| Compound | Space group | Functional | Result |
|---|---|---|---|
| Sn3Y5 | No. 193 | r²SCAN | average net Bader charge per Y atom 1.36 e; average net Bader charge per Sn atom -2.26 e |
| RhCoSr2O6 | No. 12 | r2SCAN+U | average net Bader charge per Sr atom 1.64 e; average net Bader charge per Co atom 1.73 e; average net Bader charge per Rh atom 1.82 e; average net Bader charge per O atom -1.14 e |